compound; system; method; shortest Ti-N bond distance [Å]; largest bonded Ti–N distance [Å]; length of the Ti-F bond to the adsorbed species [Å]
bare TiN(100); "surface Ti atom (bonded to 5 N, and to F of the adsorbate; level with the adsorbate-free surface's top heavy atom; one of 4 alike) beside intact adsorbed TiF4, coverage 0.86 per nm²"; r2SCAN+rVV10; 2.04; 2.20; 2.11